Computed values

Within r²SCAN+rVV10, PdTe₂O₅ (C2/c) is found to have a C46 of -3.8 GPa.
Within r²SCAN+U, Cs₂V₅O₁₃ (I4mm) is found to have an EFG V_zz (Cs) of 2.96 ×10²¹ V/m², an EFG asymmetry (Cs) of 0.64, a magnitude of C_Q(Cs) of 0.246 MHz and a max. NQR freq. (Cs) of 0.050 MHz.
Ca₂Ni₄GaSi₃ (P4̄m2) was studied in r2SCAN, where its atomic volume equals 15 Å3/atom.
Within HSE06, CoCrCl₆ (C2) is found to have a computed energy band gap of 3.2 eV.